CeTiO3Br (C2/m) by r²SCAN+U -> mh* along b 40 m0
Li₂CuBr₄ (C2/m) by r²SCAN -> hole mass 3° off [10−1] 2.0 m0, mh* along b 2.6 m0, hole eff. mass (28° from ab-plane normal) 5.0 m0
Cd4BeSe5 (I-4) by r²SCAN+rVV10 -> ab-plane hole mass 0.79 m0, hole eff. mass (c direction) 0.87 m0
NaInTeSe (Cc) by r²SCAN+rVV10 -> hole eff. mass (12° from ab-plane normal) 0.36 m0, mh* along b 0.96 m0, mh* (12° from a) 1.8 m0
Eu₂Mg(BO₃)₂ (C2/m) by r²SCAN -> hole effective mass along the a axis 5.9 m0, mh* along b 11 m0
NaMoSi₂O₆ (C2/c) by r²SCAN+U -> hole effective mass along [101] 2.6 m0
Fr₄FeSbCl₁₂ (P4/mmm) by r²SCAN+U+rVV10 -> ab-plane hole mass 2.4 m0
C₄H₈F₂O₆Pb₂S₂ (C2/c) by r²SCAN+rVV10 -> mh* along b 2.1 m0, hole eff. mass (c direction) 2.2 m0
SrCa₂VF₈ (P2/m) by r²SCAN+U -> hole effective mass along the a axis 2.3 m0
NaMo₆Br₁₃ (P-1) by r²SCAN+U+rVV10 -> mh* (17° from a*) 5.4 m0, hole mass 11° off [011] 11 m0, hole mass mh at 24° off the b-axis 22 m0
Sc₂CHF (P3m1) by r²SCAN -> ab-plane hole mass 1.7 m0, hole eff. mass (c direction) 2.3 m0
Ti2Pd2GaSb (I-42d) by r²SCAN -> ab-plane hole mass 1.5 m0, hole eff. mass (c direction) 1.5 m0